First-principles data

tetragonal Ir4Al in No. 87 by DFT (r2SCAN) -> interband ε2 (3 eV) 23, interband ε2 (5 eV) 8.2